Calculated properties

Within rev-vdW-DF2, adsorbed CH₃CHOH on Ru(0001) bearing 2.9 preadsorbed trimethylenemethane (tmm) units per nm² (1.02 nm² cell, tmm: trimethylenemethane) is found to have a O-H bond length within the adsorbate of 0.98 Å.
the surface reaction HfF₄* + SiI₃* → HfF₃* + SiFI₃* on the Si-terminated HfSi(210) surface (axes b < c < a) was studied in r2SCAN+rVV10//rev-vdW-DF2 (remark: this method puts whole depositions too far uphill; an adsorbate has partly split), where its reaction energy (each species adsorbed separately) equals 1.08 eV.
Within HSE06-D3(BJ)//r2SCAN+rVV10, the etch step (*O)3SiF + HCl(g) + H2O(g) → (*O)2SiClF + *OH + H2O(g) (HCl breaking the Si-O back bond, with H2O as the proton's relay) on α-cristobalite SiO2(101) with 4.9 single silanols per nm² (1.63 nm² cell) (remark: r2SCAN+rVV10 missed its lab check on barriers; a better way to the gas may need less; a higher saddle may lie on the way; a proton is already shared or passed in the adsorbed state) is found to have an overall barrier (largest rise from any state to a later one, desorption included) of 2.16 eV.
a shorted capacitor of polar (Pca21) Hf0.5Zr0.5O2 (001) between Ti-ended TiN(111) electrodes (8 cation planes thick, ordered alloy, rock-salt TiN strained to fit the film, abrupt single-domain model, polarization counted from cubic fluorite, with Al in place of the metal of the electrode's first plane at its top interface, polarized away from the top interface, at the interface that the polarization points toward) was studied in r2SCAN+rVV10 (remark: not checked against measurements; the film became distorted at an interface; the film reconstructed here), where its distance from the film's outermost cations to the electrode's first plane equals 2.61 Å, its buckling of the electrode's first plane equals 0.18 Å, its Bader charge of the nearer half of the electrode equals 5.62 e/nm², its mean Bader charge of the film's outermost O equals -1.42 e and its greatest height of the film's O beyond its outermost cations equals 1.56 Å.
Within PBEsol ΔSCF on r2SCAN+rVV10 geometries, a surface O atom (bonded to 2 Ta, and to Ti of the adsorbate; 2.9 Å below the adsorbate-free surface's top heavy atom) beside the adsorbed product of the step O-Ti(NMe2)3* + H2O → O-Ti(NMe2)2(OH)* + HNMe2 (earlier: Ti(NMe2)4 binds at O-H and loses NMe2 as HNMe2) on amorphous Ta₂O₅ with a surface OH density of 4.7 nm⁻² (surface coverage 0.79 nm⁻²) (remark: its lab check passed, but had no case like this; one small patch, and a learned potential made the glass; the surface is metastable, as it has a lower form; the product may have lower forms) is found to have a core-level O 1s binding energy (from the vacuum level of the adsorbate-free surface, calibrated to one measured line) of 535.22 eV and a core-level O 1s binding-energy shift (relative to the substrate's own line) of -0.12 eV.
Ge(111), with one H on each top Ge atom, after replacing 0.8 H per nm² by F (1.25 nm² cell) was studied in HSE06//r2SCAN+rVV10 (remark: r2SCAN+rVV10 missed its lab check on level shifts), where its highest occupied level of the slab's upper half (relative to vacuum) equals -5.01 eV and its lowest unoccupied level of the slab's upper half (relative to vacuum) equals -3.84 eV.
Within transition-state theory on PBEsol with r2SCAN+rVV10's prefactor, an Os adatom on Au(100) (remark: the same calculation in r2SCAN+rVV10 missed its lab check on barriers; the adatom is metastable, as it's lower once it enters or rearranges the surface; the prefactor is assumed, and may be tenfold off; only a scale, as the barrier is under 3 kT) is found to have a rate per path of exchange with a surface atom (250 °C) of 2.5e+11 s⁻¹ and a rate per path of exchange with a surface atom (400 °C) of 4.5e+11 s⁻¹.
gaseous NiF(iPr-amd) (name: (N,N'-diisopropylacetamidinato)fluoronickel) was studied in ωB97M-V//ωB97X-D3(BJ) (remark: not checked against measurements), where its vertical ionization energy equals 7.87 eV, its adiabatic electron affinity equals 1.14 eV and its anion vertical detachment energy equals 1.41 eV.
Within RPBE on rescaled r2SCAN geometries, interstitial Ar in CoSi2 (Fm-3m) (Ar takes a site of Co and pushes that atom out, under 1 bar of Ar, if no compound forms) (remark: not checked against measurements) is found to have a log10 of the solubility in Ar atoms per host atom (100 °C) of -108.7, a log10 of the solubility in Ar atoms per host atom (400 °C) of -63.1 and a log10 of the solubility in Ar atoms per host atom (800 °C) of -41.9.
Within DD-r2SCAN, Ta incorporated on the Ga sublattice (Ta_Ga) in cubic GaAs (lowest formation energy configuration for each q) is found to have a transition level above valence band (+2/+1) of 0.16 eV, a pressure coefficient of the transition level's height above the valence band (+2/+1) of -19 meV/GPa and a pressure coefficient of the transition level's depth below the conduction band (+2/+1) of 132 meV/GPa.
The reaction H2 → H* + H* (dissociative adsorption) on monoclinic HfO₂(-111), bare (in-plane supercell area of 1.31 nm²) was studied in rev-vdW-DF2//r2SCAN+rVV10 (remark: not checked against measurements), where its adsorption energy before reaction (negative if bound) equals -0.16 eV, its reaction energy (from the separated reactants to the product) equals 0.31 eV and its reaction energy (from the separated reactants to the product, at the best site found) equals 0.28 eV.
Within harmonic transition-state theory on r2SCAN+rVV10//rev-vdW-DF2, the reaction Ir(C2H4)2(acac)* → Ir(C2H4)2* + acac* on Ir(111) precovered with 6.2 CH3 per nm² (1.61 nm² cell, acac: acetylacetonate) (remark: the same calculation in rev-vdW-DF2 missed its lab check on clean surfaces' barriers; may be too fast, as any rise to the separated fragments isn't counted) is found to have a log10 of the forward rate constant in s⁻¹ (200 °C) of 1.0, a log10 of the forward rate constant in s⁻¹ (300 °C) of 2.6, a log10 of the forward rate constant in s⁻¹ (400 °C) of 3.6 and a log10 of the reaction probability per collision from the gas (300 °C, if the layer doesn't block it) of -8.7.
Within rev-vdW-DF2//r2SCAN+rVV10, the etch step CH2F2(g) → CH2F (on 1 S) + F (on 1 Zn) (CH2F2 breaking its C-F bond) on bare zinc-blende ZnS(110) (1.22 nm² cell) (remark: not checked against measurements) is found to have an activation barrier (from the adsorbed state) of 1.24 eV, a transition-state energy (relative to the separated reactants) of 0.94 eV, a reverse barrier of 0.86 eV and an overall barrier (largest rise from any state to a later one) of 1.24 eV.
Within B3LYP-D4/C-PCM, the second transition state in the aqueous oxidation of the Si-H bond of SiH2(SiH3)-H (a cluster model of silicon) by H2O2 with F⁻ (3 further explicit waters, etchant at 1 mol/L, its parts already together, multistep oxidation; at this point: H-O forms, Si-H breaks, O-O breaks and H transfer) is found to have a Si-H distance (bond to the leaving group) of 1.644 Å and a magnitude of the imaginary frequency of 718 cm-1.
polar orthorhombic (Pca21) Hf0.75Zr0.25O2 with Ga on 12.5% of the cation sites and compensating vacancies on 3.12% of the O sites (stress-free, one quasi-random Hf21Zr7Ga4O62 cell, single domain, axis 1 the long one and 3 along the polarization as counted from fluorite) was studied in DFT (PBEsol) (remark: not checked against measurements), where its piezoelectric constant d33 equals -2.0 pm/V, its piezoelectric constant d31 equals -3.0 pm/V, its piezoelectric constant d32 equals -2.3 pm/V, its piezoelectric constant d15 equals -2.2 pm/V, its piezoelectric constant d24 equals 9.0 pm/V and its piezoelectric constant d33,f of a clamped film (along c) equals -3.62 pm/V.
The band of the umbrella of SiH3 bonded to Si (one mode per cell) at the reacting site after the step Si2H6(g) → Si2H5* + H* (at neighbouring atoms of two dimers in one row (bare Si and bare Ge)) on pristine Si(001)(2×1) (in-plane cell area of 2.4 nm²) was studied in r2SCAN+rVV10 (remark: not checked against measurements; the product may have lower forms), where its infrared intensity (per cell, field normal to the surface) equals 0.1 km/mol.
Within r2SCAN meta-GGA, an O atom (of a hydroxyl; neighbours In at 2.08 Å (which has 6 O), In at 2.29 Å (6 O), In at 2.51 Å (7 O); H at 0.982 Å; 0.98 Å from the defect) at interstitial H (charge +1; as a hydroxyl; nearest metals Zn at 2.5 Å, In at 2.5 Å, Ga at 2.7 Å, In at 2.7 Å and In at 2.9 Å) in a-InGaZnO (In:Ga:Zn = 2:1:1) (remark: not checked against measurements; a learned potential made the glass; includes a lasting rearrangement of the glass; without the cell's charged background, about 0.2 eV higher per unit of positive charge; with the core hole its sign may differ) is found to have an initial-state O 1s binding-energy shift (relative to its element's mean in the defect-free film) of 0.12 eV and an initial-state O 1s binding-energy shift (relative to the same atom without the defect) of 1.03 eV.
An O atom (bonded to 1 In and 3 Zn; 3.96 Å from the defect) at an O vacancy holding one H (charge -1; as H on metal; the missing O was bonded to 1 In and 3 Zn; nearest metals Zn at 1.9 Å, Zn at 2.0 Å, Zn at 2.1 Å, In at 2.6 Å and Zn at 3.1 Å) in amorphous In-Zn oxide (In:Zn = 1:5) was studied in r2SCAN meta-GGA (remark: such values missed their lab check; a learned potential made the glass; metals trap two of the electrons, and in HSE06 such forms are almost never as stable as charge +1), where its quadrupole coupling C_Q of ¹⁷O equals 1.72 MHz and its field-gradient asymmetry η equals 0.41.
Within HSE06 ΔSCF, a Si atom (bonded to 4 Si at 2.33 to 2.34 Å; 2.6 Å from the defect's centre; 8.9 Å into the Si from the other interface) at interstitial H (charge -1; 9.0 Å into the Si from the interface) in a stack of SiO₂ on (001) silicon under 1.5% in-plane biaxial compression (remark: atoms' shifts narrowly missed their lab check; one small model of the interface; the frozen core made Si's shifts 12% too large in test molecules) is found to have a core-level Si 2p binding-energy shift (relative to the same atom without the defect) of -0.59 eV.
Within rev-vdW-DF2, the reaction SiH3CH3* → CH3* + SiH3* on Ni-terminated δ-Ni2Si(100) (axes b < a < c) precovered with 2.9 CH2CHCH2 per nm² (in-plane cell area 1.05 nm²) (remark: this method missed its lab check on clean surfaces' barriers; the barrier may be too high, as the path starts above the reactants' lowest state; the layer rearranges into a higher form than its reference, and a lower one may exist; an earlier saddle may be higher; the clean surface's value is doubtful) is found to have an energy of the transition state less that on the clean surface, both relative to the gas of 0.85 eV.
the reaction SiHCl3* → SiCl3* + H* on Co/Si-terminated CoSi(100) precovered with 3.4 CO per nm² (1.17 nm² cell) was studied in optB88-vdW//rev-vdW-DF2 (remark: the same calculation in rev-vdW-DF2 missed its lab check on clean surfaces' barriers; an earlier saddle may be higher), where its energy of the transition state relative to the gas-phase reactant equals -0.89 eV.
Within binary-encounter-Bethe (BEB) theory on G0W0 levels//ωB97X-D3(BJ), gaseous GeHI2 (name: diiodogermyl radical) (remark: not checked against measurements) is found to have a total electron-impact ionization cross section at 70 eV of 15.1 Å², a total electron-impact ionization cross section at 100 eV of 13.6 Å², a total electron-impact ionization cross section at 200 eV of 9.70 Å², a total electron-impact ionization cross section at 500 eV of 5.24 Å² and a total electron-impact ionization cross section at 1000 eV of 3.07 Å².
a single arsenic vacancy near the interface of fully strained In₀.₅Al₀.₅As on (001)-oriented In₀.₅Ga₀.₅As (0.7 Å into the In0.5Ga0.5As from interface 1, at a site bonded to 1 Al + 1 Ga + 2 In) was studied in HSE06 hybrid DFT (remark: one site in one model), where its net spin moment (charge state -1) equals 0.00 μB and its shortest distance across the vacancy, Ga-In (charge state -1) equals 2.84 Å.
oxygen interstitial close to the amorphous ZrO₂/amorphous Al₂O₃ interface (distance to interface 1 = 2.7 Å, in a-ZrO₂, local coordination 1 Al + 1 O at q = +2, 3 Al at q = -2) was studied in r2SCAN meta-GGA (remark: one site in one model; the glass itself may hold the carrier; includes a wider rearrangement of the stack; the defect moves or rebonds away from this site; not converged with the cell's size; its depth differs with its charge; the same calculation in HSE06 missed its lab check), where its transition level above valence band of amorphous ZrO2 (0/-2) equals 0.99 eV.
An O atom (bonded to 3 Hf at 1.97 to 2.26 Å; 5.0 Å from the defect's centre; 2.0 Å into the monoclinic HfO2 from the interface) at a regular Si atom (as a self-trapping site) (charge -2; 1.4 Å into the amorphous SiO2 from the interface) in a stack of m-HfO₂(001) on a-SiO₂ was studied in r2SCAN ΔSCF on HSE06 geometries (remark: atoms' shifts narrowly missed their lab check; one small model of the interface; atoms move off their sites), where its core-level O 1s binding-energy shift (relative to the mean line inside the monoclinic HfO2 without the defect) equals -1.23 eV.
Mg at the Σ27 (115)[1-10] symmetric tilt grain boundary in fcc Cu (substituting for Cu 0.3 Å from the boundary plane, one solute atom per 1.00 nm²) was studied in r2SCAN meta-GGA (remark: this method missed its lab check), where its segregation energy from a substitutional site in bulk Cu (negative if bound) equals -0.03 eV.
Within RPBE//rev-vdW-DF2, the elementary step CH₂NH₂* → CH₂NH* + H* at the Si/Ti-terminated (0001) surface of Ti₅Si₃ (remark: not checked against measurements; the program warned about an electronic state) is found to have a reaction energy (each species adsorbed separately) of -0.71 eV.
An ordered monolayer of the phosphonic acid C12H27O3P (R-PO(OH)2 → RPO3H* + ½ H2, R = dodecyl) on bare (111)-oriented aluminum surface (4.84 molecules/nm², 1 per cell) was studied in rev-vdW-DF2 (remark: not checked against measurements), where its work function of the uncoated surface equals 4.32 eV.
Within r2SCAN+rVV10, tetragonal (P42/nmc) ZrO2 with Sr on 3.12% of the cation sites and Nb on 6.25% of the cation sites (stress-free, one quasi-random Zr29Nb2SrO64 cell) is found to have a mean Born effective charge of Nb of 6.10 e, a mean Born effective charge of Zr of 5.47 e, a mean Born effective charge of Sr of 2.57 e and a mean Born effective charge of O of -2.71 e.
An In atom (neighbours O at 2.11, 2.12, 2.14, 2.19, 2.24 and 2.38 Å; nearest metal In at 3.13 Å; 4.39 Å from the defect) at an O vacancy with one H 2.0 Å away (charge 0; as H on metal; the missing O was bonded to 3 In and 1 Zn; the metals nearest to the vacant site are In at 1.9 Å, Ga at 1.9 Å, In at 2.5 Å, In at 3.0 Å and Zn at 3.0 Å) in a-InGaZnO (In:Ga:Zn = 4:1:1) was studied in LAK on r2SCAN geometries (remark: a learned potential made the glass; the structure isn't a minimum in HSE06; it may ionize in a larger cell; this form is never the stable one in HSE06), where its net s spin on the atom (in its PAW sphere) equals 0.001 electrons, its net p spin on the atom (in its PAW sphere) equals 0.000 electrons and its net d spin on the atom (in its PAW sphere) equals 0.000 electrons.
An O atom (bonded to 1 Ga and 3 Zn at 1.86 to 2.09 Å) in a-InGaZnO (In:Ga:Zn = 2:1:3) (quenched structure 4, no defects) was studied in HSE06 on r2SCAN geometries (remark: such values missed their lab check; a learned potential made the glass), where its quadrupole coupling C_Q of ¹⁷O equals -2.05 MHz.
Within r2SCAN with a full core hole, the mean spectrum of 8 random O atoms in amorphous GaZnO_x (Ga/Zn = 1/5) (quenched structure 6, no defects, broadening of 1 eV, energy axis shifted so the ZnO peak matches experiment) (remark: such values missed their lab check; a learned potential made the glass) is found to have an onset of the O K-edge absorption (where the cross-section reaches 0.25 Mb) of 532.25 eV, a centroid of the O K-edge absorption (over 528 to 548 eV) of 538.55 eV and a peak energy of the O K-edge absorption (the only peak) of 535.0 eV.